Simulation summary

Q: What does DFT-r2SCAN give for an O atom (bonded to 3 Ga; 2.51 Å from the defect) at an O vacancy holding two H (charge +2; as one H on metal and a hydroxyl; the missing O was bonded to 1 In and 2 Ga; nearest metals Ga at 1.8 Å, Ga at 1.9 Å, In at 2.3 Å, Ga at 3.1 Å and Ga at 3.3 Å) in a-In-Ga-O (cation ratio In:Ga = 1:5) (remark: such values missed their lab check; a learned potential made the glass)?
A: The nuclear quadrupole coupling constant C_Q of ¹⁷O is 3.60 MHz and the η (EFG) is 0.40.

Q: What does HSE06 on r2SCAN geometries give for an O atom (bonded to 3 Ga; 2.76 Å from the defect) at interstitial H (charge +1; as a hydroxyl; nearest metals Zn at 2.4 Å, Ga at 2.4 Å, Zn at 2.4 Å, Ga at 2.6 Å and Zn at 3.0 Å) in a-Ga-Zn-O (cation ratio Ga:Zn = 1:1) (remark: such values missed their lab check; a learned potential made the glass)?
A: The nuclear quadrupole coupling constant C_Q of ¹⁷O is 6.25 MHz.

Task: estimate the LAK on r2SCAN geometries result for an O atom (bonded to 3 Ga; 3.92 Å from the defect) at interstitial H (charge +1; as a hydroxyl; nearest metals Ga at 2.4 Å, Ga at 2.4 Å, Ga at 2.8 Å, Ga at 3.0 Å and Ga at 3.1 Å) in a-Ga-Zn-O (cation ratio Ga:Zn = 5:1) (remark: such values missed their lab check; a learned potential made the glass).
Answer: nuclear quadrupole coupling constant C_Q of ¹⁷O 5.16 MHz

Q: What does DFT-r2SCAN give for an O atom (bonded to 1 Ga and 2 Zn; 3.91 Å from the defect) at interstitial H (charge +1; as a hydroxyl; nearest metals Ga at 2.3 Å, Ga at 2.6 Å, Ga at 2.7 Å, Ga at 3.1 Å and Ga at 3.3 Å) in a-Ga-Zn-O (cation ratio Ga:Zn = 2:1) (remark: such values missed their lab check; a learned potential made the glass; includes a lasting rearrangement of the glass)?
A: The nuclear quadrupole coupling constant C_Q of ¹⁷O is 3.78 MHz and the η (EFG) is 0.51.